DFT results

Y2Pd5Si2 [P4/mmm], neutral Y vacancy (12-fold site), 36-atom cell, from the pure elements
functional: DFT (r2SCAN)
remark: doubtful
formation energy: 4.36 eV

GeSi5 [P-6m2, No. 187], neutral silicon vacancy (V_Si) (site 2 of 5), in the germanium-rich limit, using a cell of 48 atoms
functional: PET-MAD-S 1.6 (machine-learned potential)
formation energy: 3.18 eV

V15Ru [Pm-3m, No. 221], neutral vanadium vacancy (Vac_V) (site 2 of 4), in the ruthenium-rich limit, using a cell of 32 atoms
functional: DFT (r2SCAN)
formation energy: 2.23 eV

ZrTiSi2Se2 [P4mm, No. 99], neutral titanium vacancy (V_Ti), 48-atom cell, chemical potentials of the pure elements
functional: MACE-MPA-0 (machine-learned potential)
remark: doubtful: it relaxed to a cell whose proportions differ from the given one's by over 8%
formation energy: 3.00 eV

PdGa4Al [I4/mcm, No. 140], neutral palladium antisite on the gallium site (Pd_Ga), 24-atom cell, chemical potentials of the pure elements
functional: PET-OMAD-S (machine-learned potential)
formation energy: -0.88 eV

SnGe5Si8 [Cm], neutral Ge vacancy (next to 1 Ge, 1 Si and 2 Sn), 42-atom cell, from the pure elements
functional: DFT (PBEsol)
formation energy: 1.56 eV

CaMnSb2 [P4/nmm, No. 129], neutral antimony vacancy (V_Sb) (8-fold site), 32-atom cell, chemical potentials of the pure elements
functional: SevenNet-0 (machine-learned potential)
remark: not the ground state
formation energy: 0.56 eV

YZr2Cu9 [R-3m, No. 166], neutral copper vacancy (V_Cu) (site 3 of 3), 36-atom cell, chemical potentials of the pure elements
functional: DFT (PBEsol)
formation energy: 1.61 eV

Cd5STe4 [Cm], neutral H interstitial, 30-atom cell, from the pure elements
functional: r2SCAN+D4
remark: doubtful
formation energy: 1.91 eV

Hf4TaSSe9 [P1, No. 1], neutral selenium vacancy (V_Se) (site 8 of 9), 30-atom cell, chemical potentials of the pure elements
functional: HSE06+D3(BJ)
remark: doubtful: it includes the strain energy of another functional's geometry
formation energy: 2.80 eV

Sc3Pt2Au [P4/mmm, No. 123], neutral gold antisite on the platinum site (Au_Pt), 24-atom cell, chemical potentials of the pure elements
functional: TM
remark: doubtful: it includes the strain energy of another functional's geometry
formation energy: 0.78 eV

Nb3GaC [Cmcm, No. 63], neutral niobium vacancy (V_Nb) (15-fold site), 30-atom cell, chemical potentials of the pure elements
functional: PET-OMat-S (machine-learned potential)
formation energy: 3.42 eV

YAgSnTe3 [P2_1/m, No. 11], neutral tellurium vacancy (V_Te) (next to 2 Sn and 3 Y), 24-atom cell, chemical potentials of the pure elements
functional: SOGGA11
remark: doubtful: it includes the strain energy of another functional's geometry
formation energy: 3.17 eV

MnCoPtAl [F-43m, No. 216], neutral aluminum vacancy (V_Al), 32-atom cell, chemical potentials of the pure elements
functional: SevenNet-0 (machine-learned potential)
formation energy: 2.64 eV

Ta5Mo3 [P4/mmm], neutral Ta vacancy (site 3 of 3), 32-atom cell, Mo-rich
functional: hybrid DFT (HSE06)
remark: doubtful: it includes the strain energy of another functional's geometry
formation energy: 4.54 eV

Hg3Zn5SSe7 [Pm, No. 6], neutral interstitial lithium (Li_i), 32-atom cell, chemical potentials of the pure elements
functional: r2SCAN+rVV10
formation energy: -0.27 eV